Simulation summary

compound, system, theory, remark, result
dissociation of adsorbed SiF2I2 into SiF2I* and I* on Si-terminated NbSi2(10-12), -, harmonic transition-state theory on optB88-vdW//rev-vdW-DF2, the same calculation in rev-vdW-DF2 missed its lab check on barriers; the saddle is mainly another motion than the bond's breaking, "log10 of the forward rate constant in s⁻¹ (200 °C) 10.9; log10 of the forward rate constant in s⁻¹ (300 °C) 11.2; log10 of the forward rate constant in s⁻¹ (400 °C) 11.4; log10 of the backward rate constant in s⁻¹ (300 °C, per site at unit coverages) -2.3; log10 of the reaction probability per collision from the gas (300 °C) -1.0"
bond-breaking step that turns adsorbed AlF2 into adsorbed AlF plus fluorine adatom on Al/Co-terminated CoAl(110), -, harmonic transition-state theory on rev-vdW-DF2, this method missed its lab check on barriers, "log10 of the forward rate constant in s⁻¹ (200 °C) 5.9; log10 of the forward rate constant in s⁻¹ (300 °C) 7.1; log10 of the forward rate constant in s⁻¹ (400 °C) 8.0; log10 of the backward rate constant in s⁻¹ (300 °C, per site at unit coverages) 11.7"
CH3CH* + O* → CH2CH* + OH* step on the (10-11) surface of Ru, -, harmonic transition-state theory on optB88-vdW//rev-vdW-DF2, the same calculation in rev-vdW-DF2 missed its lab check on barriers, "log10 of the forward rate constant in s⁻¹ (200 °C, per site at unit coverages) -0.2; log10 of the forward rate constant in s⁻¹ (300 °C, per site at unit coverages) 2.0; log10 of the forward rate constant in s⁻¹ (400 °C, per site at unit coverages) 3.6; log10 of the backward rate constant in s⁻¹ (300 °C, per site at unit coverages) 5.3"
"I atom transfer from adsorbed SiHI to the Si-terminated (112) surface of tetragonal WSi2, leaving SiH*", -, harmonic transition-state theory on RPBE//rev-vdW-DF2, no saddle was found on the path, "log10 of the forward rate constant in s⁻¹ (200 °C) 12.0; log10 of the forward rate constant in s⁻¹ (300 °C) 12.3; log10 of the forward rate constant in s⁻¹ (400 °C) 12.5; log10 of the backward rate constant in s⁻¹ (300 °C, per site at unit coverages) 9.3"
reaction AlCl3* + CuI* → AlCl3I* + Cu* on the Al-terminated θ-CuAl2(001) surface, -, harmonic transition-state theory on r2SCAN+rVV10//rev-vdW-DF2, the same calculation in rev-vdW-DF2 missed its lab check on barriers, "log10 of the forward rate constant in s⁻¹ (200 °C, per site at unit coverages) 4.8; log10 of the forward rate constant in s⁻¹ (300 °C, per site at unit coverages) 6.0; log10 of the forward rate constant in s⁻¹ (400 °C, per site at unit coverages) 6.9"
surface reaction cyclo[C(CH2CH3)CH2CH2CH2CH2CH](ads) → cyclo[C(CH2CH3)CH2CH2CH2CHCH](ads) + H(ads) on Mo(110), -, harmonic transition-state theory on optB88-vdW//rev-vdW-DF2, the same calculation in rev-vdW-DF2 missed its lab check on barriers, "log10 of the forward rate constant in s⁻¹ (200 °C) 12.0; log10 of the forward rate constant in s⁻¹ (300 °C) 12.2; log10 of the forward rate constant in s⁻¹ (400 °C) 12.3; log10 of the backward rate constant in s⁻¹ (300 °C, per site at unit coverages) 7.1; log10 of the reaction probability per collision from the gas (300 °C) 0.0"
reaction Rh(acac)3* + H* → Rh(acac)2* + Hacac* on Rh(111) precovered with 7.6 H per nm², "1.57 nm² cell, Hacac: acetylacetone (enol), acac: acetylacetonate", harmonic transition-state theory on r2SCAN+rVV10//rev-vdW-DF2, "the same calculation in rev-vdW-DF2 missed its lab check on clean surfaces' barriers; the barrier may be too high, as the path starts above the reactants' lowest state; the energy of spin polarization is rev-vdW-DF2's; DFT didn't follow the whole path; the slab's lower magnetic state isn't used; may be too fast, as any rise to the separated fragments isn't counted", "log10 of the forward rate constant in s⁻¹ (200 °C, per site at unit coverages) -9.2; log10 of the forward rate constant in s⁻¹ (300 °C, per site at unit coverages) -5.0; log10 of the forward rate constant in s⁻¹ (400 °C, per site at unit coverages) -2.0"
the reaction BOC(CF3)(CHC(CF3)(O))* → hfac* + B* on Cu(111), hfac: hexafluoroacetylacetonate, harmonic transition-state theory on optB88-vdW//rev-vdW-DF2, the same calculation in rev-vdW-DF2 missed its lab check on barriers, "log10 of the forward rate constant in s⁻¹ (200 °C) -7.5; log10 of the forward rate constant in s⁻¹ (300 °C) -4.0; log10 of the forward rate constant in s⁻¹ (400 °C) -1.5; log10 of the backward rate constant in s⁻¹ (300 °C, per site at unit coverages) 10.5"
IrO(CH2CHCH2)* → Ir(CH2CHCH2)* + O* on Ir(211), -, harmonic transition-state theory on RPBE//rev-vdW-DF2, "the barrier may be too low, as DFT didn't follow the whole path", "log10 of the forward rate constant in s⁻¹ (200 °C) 10.2; log10 of the forward rate constant in s⁻¹ (300 °C) 10.8; log10 of the forward rate constant in s⁻¹ (400 °C) 11.2; log10 of the backward rate constant in s⁻¹ (300 °C, per site at unit coverages) 3.0"
loss of one H from SiH3OC(CH3)(CHC(CH3)(O))* to form SiH2OC(CH3)(CHC(CH3)(O))* and H* on Si-terminated CoSi2(111), -, harmonic transition-state theory on r2SCAN+rVV10//rev-vdW-DF2, "the same calculation in rev-vdW-DF2 missed its lab check on barriers; a lower, chelated state may have been missed; the saddle is mainly another motion than the bond's breaking", log10 of the forward rate constant in s⁻¹ (200 °C) 10.2; log10 of the forward rate constant in s⁻¹ (300 °C) 10.5; log10 of the forward rate constant in s⁻¹ (400 °C) 10.7
dissociation of adsorbed AlH2F into AlH2* and F* on Al-terminated Al3Ta(110), -, harmonic transition-state theory on r2SCAN+rVV10//rev-vdW-DF2, the same calculation in rev-vdW-DF2 missed its lab check on barriers, "log10 of the forward rate constant in s⁻¹ (200 °C) 5.6; log10 of the forward rate constant in s⁻¹ (300 °C) 6.9; log10 of the forward rate constant in s⁻¹ (400 °C) 7.9; log10 of the backward rate constant in s⁻¹ (300 °C, per site at unit coverages) 12.7; log10 of the reaction probability per collision from the gas (300 °C) 0.0"
the reaction SiHF2* → SiHF* + F* on Si-terminated Mo3Si(110), -, harmonic transition-state theory on RPBE//rev-vdW-DF2, -, "log10 of the forward rate constant in s⁻¹ (200 °C) 7.2; log10 of the forward rate constant in s⁻¹ (300 °C) 8.2; log10 of the forward rate constant in s⁻¹ (400 °C) 8.8; log10 of the backward rate constant in s⁻¹ (300 °C, per site at unit coverages) 9.6"